{"formula": "HfZrNb4C2N4", "sg": "C2/m", "xc": "r2SCAN+rVV10", "remark": "doubtful: it includes the strain energy of another functional's geometry", "mixing enthalpy with respect to Immm ZrNb2CN2 and Immm HfNb2CN2 [meV per atom]": -0.189}